## CdHg4S5(11-20) slab (R3m, rhombohedral), thickness t = 6.2 Å
PBEsol results
γ_surf: 0.31 J m⁻²

## tetragonal tin difluoride(001) slab, thickness t = 10.2 Å
PBE results
remark: doubtful: it includes the strain energy of another functional's geometry
γ_surf: 0.29 J m⁻²